DFT results

- InPbSb [P3m1]: LDA theoretical band gap 0.00 eV
- Lu2Sc3In2N7 [R3m]: RS-DDH+SOC theoretical band gap 1.45 eV
- HfV4Mo3 [P4/mmm]: PBEsol theoretical band gap 0.00 eV
- Li2AlIrO4 [P2/m]: HSE06 theoretical band gap 3.43 eV